Simulation summary

At the r2SCAN ΔSCF on r2SCAN+rVV10 geometries level, a surface Rh atom (bonded to H and 9 Rh; level with the adsorbate-free surface's top heavy atom; one of 6 alike) beside reacted SiH3(NMe2) (split into C2H6NSi (on Rh) and 3 × H (on Rh)) on bare (111)-oriented rhodium surface (coverage = 1.01/nm2) (remark: its lab check passed, but had no case like this; other products may be lower) shows a Rh 3d5/2 core-level binding energy relative to E_F (calibrated against one experimental peak) of 306.83 eV, a ΔBE(Rh 3d5/2) vs. the substrate peak of -0.39 eV, an initial-state component of the Rh 3d5/2 binding energy shift with respect to the substrate line of -0.44 eV and a ΔBE_final(Rh 3d5/2) vs. substrate peak of 0.05 eV.